## baddeleyite (zirconia), Au at the Zr position, charge 0, spin 1/2, about C1 symmetry, nucleus: Zr with 7 O at 2.05 to 2.29 Å, 2.12 Å from the atom with the most spin
r2SCAN on HSE06 geometries results
remark: this charge is never the stable one; the isotropic part lacks core polarization; in a test radical the isotropic part was over 25% off the all-electron value
b(⁹¹Zr) (axial hf coupling, A∥ = a + 2b): 0.62 MHz